Within LDA, the I_Se defect (site 2 of 4) in TiMo3Se8 (P-6m2, no. 187) (substituted fraction x = 1/24) is found to have an electronic density of states near the Fermi level (within about 0.4 eV) of 0.319 states/eV per atom.

TiIn3 (I4/mmm, no. 139) was studied in r2SCAN+SOC, where its volume equals 21 Å3/atom.

Within PET-MAD-S 1.6 (machine-learned potential), the neutral H_i defect in MgRhCu2 (P4/mmm, no. 123) (32-atom cell, μ_i = μ_i(pure element)) is found to have an E_form of -0.3 eV.

Within HSE, La3CdAlS7 (P63, no. 173) is found to have a calculated maximum gap around the Fermi energy of 3.302 eV and a calculated occupied-unoccupied gap of 3.302 eV.